DFT results

[PET-MAD-S 1.6 (machine-learned potential)] ZrTi6Sn4 intermetallic in No. 166 (remark: without LO-TO splitting): maximum zone-center phonon frequency (no LO-TO splitting) = 274 cm-1
[SevenNet-0+D3(BJ) (machine-learned potential)] CdZnSbN3 in No. 8 (remark: without LO-TO splitting): maximum zone-center phonon frequency (no LO-TO splitting) = 727 cm-1
[r2SCAN] MnWC2 (manganese tungsten carbide) in No. 194 (remark: doubtful: a missing or small moment may come from starting with too little spin, or none; without LO-TO splitting): maximum zone-center phonon frequency (no LO-TO splitting) = 760 cm-1
[MACE-MPA-0 (machine-learned potential)] HgAu2SiSSe3 in No. 8 (remark: without LO-TO splitting): maximum zone-center phonon frequency (no LO-TO splitting) = 440 cm-1
[PBEsol] Co3Zn4 intermetallic in No. 166 (remark: without LO-TO splitting): maximum zone-center phonon frequency (no LO-TO splitting) = 251 cm-1
[PBEsol] BeSrCaFeO6 in F-43m (remark: without LO-TO splitting): maximum zone-center phonon frequency (no LO-TO splitting) = 799 cm-1
[MACE-MPA-0 (machine-learned potential)] Ba2GaNbO6 (barium gallium niobium oxide) in No. 123, -0.8% axial strain in the [100] direction (remark: without LO-TO splitting): maximum zone-center phonon frequency (no LO-TO splitting) = 649 cm-1
[PBEsol] Zr3TaSn2 intermetallic in No. 164 (remark: without LO-TO splitting): maximum zone-center phonon frequency (no LO-TO splitting) = 223 cm-1
[MACE-MPA-0 (machine-learned potential)] MoWO5 in C2/c (remark: without LO-TO splitting): maximum zone-center phonon frequency (no LO-TO splitting) = 849 cm-1
[PBEsol] PbMgZn2Te4 in P3m1 (remark: without LO-TO splitting): maximum zone-center phonon frequency (no LO-TO splitting) = 263 cm-1
[HSE06] Zr3W2 in I4/mmm (remark: without LO-TO splitting): maximum zone-center phonon frequency (no LO-TO splitting) = 223 cm-1
[PET-MAD-S 1.6+D3(BJ) (machine-learned potential)] C2H4Sb4 in No. 9, external pressure of 4.5 GPa (remark: without LO-TO splitting): maximum zone-center phonon frequency (no LO-TO splitting) = 3046 cm-1
[PBEsol] Ca2AgPt3 intermetallic in No. 166 (remark: without LO-TO splitting): maximum zone-center phonon frequency (no LO-TO splitting) = 240 cm-1
[PBEsol] Co4InSn2Sb (cobalt indium tin antimonide) in No. 139 (remark: without LO-TO splitting): maximum zone-center phonon frequency (no LO-TO splitting) = 238 cm-1
[EAM (force field)] W5Ag3 intermetallic in No. 12 (remark: without LO-TO splitting): maximum zone-center phonon frequency (no LO-TO splitting) = 214 cm-1
[PET-OMat-S (machine-learned potential)] CaCu4Sb12 in Im-3 (remark: without LO-TO splitting): maximum zone-center phonon frequency (no LO-TO splitting) = 165 cm-1
[PBEsol] WCu2Zn intermetallic in No. 123 (remark: without LO-TO splitting): maximum zone-center phonon frequency (no LO-TO splitting) = 237 cm-1
[HSE06+D3(BJ)] Bi2Sr3Se4Te2 in No. 166 (remark: without LO-TO splitting): maximum zone-center phonon frequency (no LO-TO splitting) = 205 cm-1
[EAM (force field)] WCu8 intermetallic in No. 139 (remark: doubtful: it relaxed to a cell whose proportions differ from the given one's by over 8%; without LO-TO splitting): maximum zone-center phonon frequency (no LO-TO splitting) = 242 cm-1
[MACE-MPA-0 (machine-learned potential)] NbAlN in P4/nmm (remark: without LO-TO splitting): maximum zone-center phonon frequency (no LO-TO splitting) = 563 cm-1
[PBEsol] Ta5W2 intermetallic in No. 12 (remark: without LO-TO splitting): maximum zone-center phonon frequency (no LO-TO splitting) = 181 cm-1
[r2SCAN] In4NP2As in No. 6 (remark: without LO-TO splitting): maximum zone-center phonon frequency (no LO-TO splitting) = 489 cm-1
[MACE-MPA-0+D3(BJ) (machine-learned potential)] SrScAgTe3 in Cmcm (remark: without LO-TO splitting): maximum zone-center phonon frequency (no LO-TO splitting) = 195 cm-1
[MACE-MPA-0 (machine-learned potential)] Ru2Co3Rh intermetallic in No. 25 (remark: without LO-TO splitting): maximum zone-center phonon frequency (no LO-TO splitting) = 211 cm-1